Formula, System, Method, Remark, Result
pristine RuAl(110), "surface Al atom (bonded to 6 Ru and 2 Al, and to W of the adsorbate; 0.3 Å below the adsorbate-free surface's top heavy atom) beside intact adsorbed WCl5, θ = 1.00 nm⁻²", RPBE ΔSCF on r2SCAN+rVV10 geometries, "its lab check passed, but had no case like this; its calibration, in a metal, may not carry over; at best metastable, as a reacted form is lower", "Al 2p3/2 BE (vs. EF, one-point calibration to experiment) 71.36 eV"
bare (0001) surface of α-Al2O3, "surface Al atom (bonded to 3 O, and to Cl of the adsorbate; 0.4 Å above the adsorbate-free surface's top heavy atom; one of 2 alike) beside the adsorbed product of the step HfCl3* → HfCl2* + Cl* (earlier: HfCl4 dissociates at its bond to Cl), θ = 0.73 nm⁻²", r2SCAN ΔSCF on r2SCAN+rVV10 geometries, "its lab check passed, but had no case like this; its calibration, in a metal, may not carry over; the product may have lower forms", Al 2p3/2 XPS peak position on a binding-energy scale zeroed at the adsorbate-free surface's vacuum level and calibrated with one measured line 79.12 eV
pristine NiAl(110), "surface Al atom (bonded to 6 Ni and 4 Al, and to Cl of the adsorbate; 0.1 Å above the adsorbate-free surface's top heavy atom; one of 2 alike) beside reacted SiCl4 (split into Cl3Si (on Al and Ni) and Cl (on Al and Ni)), θ = 1.08 nm⁻²", RPBE ΔSCF on r2SCAN+rVV10 geometries, "its lab check passed, but had no case like this; its calibration, in a metal, may not carry over; other products may be lower", "Al 2p3/2 BE (vs. EF, one-point calibration to experiment) 72.86 eV"
pristine AlN(10-10), "surface Al atom (bonded to 3 N, and to F of the adsorbate; 0.1 Å above the adsorbate-free surface's top heavy atom; Al-N 1.84 to 1.92 Å, Al-adsorbate F 1.68 Å) beside reacted SF6 (split into F3S (on N) and 3 × F (on Al)), θ = 1.08 nm⁻²", HSE06 ΔSCF on r2SCAN+rVV10 geometries, "its lab check passed, but had no case like this; its calibration, in a metal, may not carry over; other products may be lower", Al 2p3/2 XPS peak position on a binding-energy scale zeroed at the adsorbate-free surface's vacuum level and calibrated with one measured line 77.41 eV